Simulation summary

1. Ga5As4Sb (I-4m2), (100) surface, 8.1 Å film: DFT-PBEsol ionization energy 4.7 eV
2. RbK5As2 (P3m1), (11-20) surface, 8.7 Å film: DFT-r2SCAN ionization energy 2.1 eV
3. Ca2SiO4 (C2/c), (001) surface, 14.9 Å film: DFT-r2SCAN ionization energy 6.8 eV
4. Ga2SeS (Pm), sheet, 2 layers: r²SCAN+rVV10 ionization energy 5.9 eV
5. BiGaTe2(10-10) slab (R-3m), t_film = 7.6 Å: DFT-HSE06 ionization energy 4.8 eV
6. BaO2Zn(100) slab (Pnma), t_film = 14.9 Å: r²SCAN+SOC ionization energy 3.1 eV
7. GeSi2 (I41/amd), (110) surface, 9.6 Å film, hydrogen-capped: DFT-PBEsol ionization energy 4.9 eV
8. Cd3S2Te (Imm2), (100) surface, 8.5 Å film: EV93 ionization energy 5.4 eV
9. cuprite (Cu2O), (311) surface, t_film = 3.8 Å: vdW-DF ionization energy 5.0 eV; vs measured: Cu2O (Pn-3m): ionisation energy 5.15 eV (photoemission threshold)
10. Hf2S3Se3Zr (P31m), two-dimensional structure, 1L: HSE06+D3 (remark: doubtful) ionization energy 6.4 eV
11. BeP2Rb4(11-20) slab (R-3m), t_film = 5.7 Å: DFT-r2SCAN ionization energy 1.6 eV
12. MgCd3S2Se2 (R3m), (11-20) surface, 10.5 Å film: DFT-PBEsol ionization energy 5.8 eV